First-principles data

r2SCAN+rVV10 gives FeNi₂O₃ (P-3m1) (remark: not the ground state) a density of states within about 0.2 eV of the Fermi level of 0.443 states/eV per atom, a spin polarisation near the Fermi level of -100 % and a largest spin moment on one atom of 3.731 μB. GGA-PBE predicts that Ni₃Fe (Pmmn) (shear strain of +4.5% between the [100] and [001] directions) has a density of states within about 0.2 eV of the Fermi level of 0.845 states/eV per atom, a spin polarisation near the Fermi level of -62.10 %, a largest spin moment on one atom of 2.712 μB, an energy relative to the unstrained cell of 4.700 meV/atom and a shear stress of 3.039 GPa. Experimentally, unstrained Ni3Fe (phase not stated) has an ordered moment of 2.97 μB (for Fe, ordered alloy, order about 0.9 assumed, neutron diffraction). PBE+rVV10L predicts that FeIr₃Ni₃Ge (P4mm) (remark: not the ground state) has a density of states within about 0.2 eV of the Fermi level of 1.024 states/eV per atom, a spin polarisation near the Fermi level of 1.27 % and a largest spin moment on one atom of 2.547 μB. GGA-PBE predicts that BaSnO2S (P4/mmm) (at 4 GPa) (remark: doubtful) has a density of states within about 0.2 eV of the Fermi level of 0.073 states/eV per atom. LDA predicts that LaCd₄ (I4/mmm) (shear strain of +1.8% between the [100] and [001] directions) has a density of states within about 0.2 eV of the Fermi level of 0.733 states/eV per atom, an energy relative to the unstrained cell of 0.832 meV/atom and a shear stress of 0.483 GPa. GGA-PBEsol gives Ag3CuNi2Sn2 (P-4m2) (+1.6% biaxial strain in the (001) plane, other dimensions held) a density of states within about 0.2 eV of the Fermi level of 0.456 states/eV per atom, an energy relative to the unstrained cell of 6.328 meV/atom and a mean in-plane stress, positive in tension of 3.905 GPa. GGA-PBE gives VNiSi (F-43m) (under biaxial strain of +1.5% in the (111) plane) a density of states within about 0.2 eV of the Fermi level of 1.309 states/eV per atom, a mean Fermi velocity of 1.399 10⁵ m/s, a spin polarisation near the Fermi level of 81.59 % and a largest spin moment on one atom of 0.791 μB. GGA-PBE gives MnCo₄Ni₃ (P-4m2) (-2% [001] uniaxial strain) a density of states within about 0.2 eV of the Fermi level of 1.006 states/eV per atom, a largest spin moment on one atom of 3.005 μB, an energy relative to the unstrained cell of 2.306 meV/atom and a uniaxial stress, positive in tension of -3.019 GPa. SCAN predicts that HfZr₂TiN₄ (Pmm2) (under biaxial strain of -2% in the (001) plane) has a density of states within about 0.2 eV of the Fermi level of 0.248 states/eV per atom. r2SCAN+D3(BJ) predicts that CuZn₂Te₃ (P3m1) (at a pressure of 2 GPa) has a density of states within about 0.2 eV of the Fermi level of 0.359 states/eV per atom. LDA gives Pt2CuAl (P4/mmm) (-1.5% uniaxial strain along [110]) a density of states within about 0.2 eV of the Fermi level of 0.191 states/eV per atom, a mean Fermi velocity of 5.838 10⁵ m/s, an energy relative to the unstrained cell of 2.618 meV/atom and a uniaxial stress, positive in tension of -4.342 GPa. rSCAN gives Si₄C₃Ge (P3m1) (at a pressure of 4.5 GPa) a density of states within about 0.2 eV of the Fermi level of 0.202 states/eV per atom. r²SCAN gives Nb₃Zr₂N₅ (R-3m) a density of states within about 0.2 eV of the Fermi level of 0.389 states/eV per atom. GGA-PBE gives B2 AuCd (Pm-3m) a density of states within about 0.2 eV of the Fermi level of 0.257 states/eV per atom and a mean Fermi velocity of 14.73 10⁵ m/s. GGA-PBE gives Ge₂V₃C₃Sn₂ (P3m1) (lattice fixed to that of Ge₂Si₃C₃Sn₂) a density of states within about 0.2 eV of the Fermi level of 0.561 states/eV per atom, a spin polarisation near the Fermi level of 34.30 % and a largest spin moment on one atom of 0.842 μB. LDA gives SnGe₂C (P3m1) a density of states within about 0.2 eV of the Fermi level of 0.425 states/eV per atom, a mean Fermi velocity of 7.579 10⁵ m/s, an elastic constant C11 of 189.6 GPa, an elastic constant C12 of 75.96 GPa, an elastic constant C13 of 17.96 GPa and an elastic constant C33 of 70.59 GPa. r²SCAN predicts that CoAuNi2Ge4 (Pm) has a density of states within about 0.2 eV of the Fermi level of 0.312 states/eV per atom. vdW-DF-C09 predicts that HfV3N4 (Cmmm) has a density of states within about 0.2 eV of the Fermi level of 0.673 states/eV per atom, a spin polarisation near the Fermi level of 26.08 % and a largest spin moment on one atom of 0.635 μB. LAK predicts that Ni₃Zn₃GaSb (Amm2) (at a pressure of 4 GPa) has a density of states within about 0.2 eV of the Fermi level of 0.369 states/eV per atom. LAK predicts that HfMoN₂ (P-6m2) (at a pressure of 9 GPa) has a density of states within about 0.2 eV of the Fermi level of 0.223 states/eV per atom and a mean Fermi velocity of 2.146 10⁵ m/s. LDA gives ZrTiN2 (P-6m2) (-0.75% biaxial strain in the (0001) plane) a density of states within about 0.2 eV of the Fermi level of 0.274 states/eV per atom, an energy relative to the unstrained cell of 2.442 meV/atom and a mean in-plane stress, positive in tension of -4.915 GPa. GGA-PBEsol predicts that InAlBi₂ (R-3m) (lattice fixed to that of InAlSb₂) has a density of states within about 0.2 eV of the Fermi level of 0.517 states/eV per atom and a mean Fermi velocity of 9.302 10⁵ m/s. GGA-PBE predicts that TiMoRuAu (F-43m) (at a pressure of 2 GPa) has a density of states within about 0.2 eV of the Fermi level of 1.356 states/eV per atom and a mean Fermi velocity of 1.944 10⁵ m/s. GGA-PBE gives PdNi₅Sn₂ (Pmm2) (shear strain of +6.75% between the [100] and [010] directions) a density of states within about 0.2 eV of the Fermi level of 0.655 states/eV per atom, an energy relative to the unstrained cell of 11.80 meV/atom and a shear stress of 3.981 GPa. PW91 predicts that MnZn (Pm-3m) (remark: not the ground state) has a density of states within about 0.2 eV of the Fermi level of 0.511 states/eV per atom, a mean Fermi velocity of 2.787 10⁵ m/s, a spin polarisation near the Fermi level of -35.69 % and a largest spin moment on one atom of 2.785 μB. Experiment gives Mn0.50Zn0.50 (alloy, β1, CsCl type, Pm-3m) an ordered moment of 3.4 μB (for Mn, canted, total Mn moment, neutron diffraction). rev-vdW-DF2 predicts that Re2SSe3 (P3m1) (on the lattice of W2SSe3) has a density of states within about 0.2 eV of the Fermi level of 0.836 states/eV per atom. MS2 gives PtNi3Si4 (Pm) a density of states within about 0.2 eV of the Fermi level of 0.264 states/eV per atom. GGA-PBE gives SnReSe₄ (P-6m2) (under biaxial strain of +1.6% in the (0001) plane) a density of states within about 0.2 eV of the Fermi level of 0.485 states/eV per atom. r²SCAN gives B₃N₂Sb (P3m1) a density of states within about 0.2 eV of the Fermi level of 0.145 states/eV per atom. PBE+D3(BJ) predicts that CaZn5 (P6/mmm) has a density of states within about 0.2 eV of the Fermi level of 0.344 states/eV per atom. GGA-PBEsol predicts that Pb₅Ga₃ (Pmmm) has a density of states within about 0.2 eV of the Fermi level of 0.476 states/eV per atom. PBE+D3(BJ) predicts that MoVS₂Se₂ (P3m1) (+2.4% biaxial (0001) strain at constant perpendicular cell length) (remark: doubtful: the average over energy may be far from the value at the Fermi level itself, and can even change the other way) has a density of states within about 0.2 eV of the Fermi level of 0.296 states/eV per atom and a spin polarisation near the Fermi level of -50.84 %.